Calculated properties

Within DFT (PBE), the (010) surface of TaMo4 [Fmmm] (6.8 Å film) is found to have a surface energy of 2.81 J/m2.
Within DFT-LDA, the (11-20) ordered InP<sub>0.5</sub>As<sub>0.5</sub> surface [R3m, No. 160] (8.6 Å thick film) (remark: doubtful: it includes the strain energy of another functional's geometry) is found to have a surface energy of 0.70 J/m2.
Within DFT (PBEsol), the (110) SnZnCo<sub>2</sub> surface [P4/mmm, No. 123] (4.3 Å thick film) is found to have a net magnetic moment of 0.65 μB/atom.
the (010) ordered Hf<sub>0.5</sub>Ti<sub>0.5</sub>Ge surface [Amm2, No. 38] (5.8 Å thick film) was studied in DFT-LDA, where its density of states within about 0.2 eV of the Fermi level equals 0.819 states/eV per atom.
Within PBE0@PBE, the (110) surface of HfSiO4 [I41/amd] (9.3 Å film) is found to have an ionization energy of 9.57 eV.
A neutral vacant As site (next to 1 Al and 3 Ga) in CuPt-ordered Ga<sub>0.5</sub>Al<sub>0.5</sub>As (28-atom cell, μ<sub>i</sub> = μ<sub>i</sub>(pure element)) was studied in PBE+D3 (remark: doubtful: it includes the strain energy of another functional's geometry), where its formation energy equals 3.62 eV.
A neutral Ge antisite on the Si site (site 4 of 4) in ordered Ge<sub>0.2</sub>Si<sub>0.8</sub>C [P3m1, No. 156] (40-atom cell, μ<sub>i</sub> = μ<sub>i</sub>(pure element)) was studied in DFT (PBEsol), where its formation energy equals 1.28 eV.
A neutral C vacancy in Si3CGe2 [I-4m2] (30-atom cell) was studied in DFT (PBEsol), where its density of states within about 0.4 eV of the Fermi level equals 0.218 states/eV per atom.